First-principles data

RbCo2Al9 (P6/mmm) was studied in DFT (r2SCAN), where its density equals 3.48 g/cm³, its energy relative to competing phases equals -13 meV atom⁻¹, its cohesive energy equals 3.82 eV/atom and its density of states at the Fermi energy equals 0.28 per eV per atom.